When In-site Pd (Pd_{In}) in zinc-blende indium arsenide is calculated with DD-RSH-CAM, the r_min(Pd–As), charge state q = 0 is 2.45 angstrom, the Pd dopant offset from the lattice site at q = 0 is 0.04 angstrom, the r_min(Pd–As), charge state q = -1 is 2.46 angstrom and the Pd dopant offset from the lattice site at q = -1 is 0.07 angstrom.